With r2SCAN+rVV10, we obtain for a C atom (in C5H8O2; bonded to H and 2 C) of reacted acetylacetone (enol) (turned into C6H11O2 (with CH3 from the slab, on Si)) on α-cristobalite SiO2(101) with 2.4 OSiMe3 and 2.4 OH per nm² (coverage 0.61 per nm²) (remark: one of several forms of this termination; other products may be lower) a d(C–H) of 1.08 Å, a minimum C–C bond length of 1.34 Å, a largest bond length d(C–C) of 1.51 Å and a height relative to the topmost heavy atom of the surface before adsorption of -0.4 Å.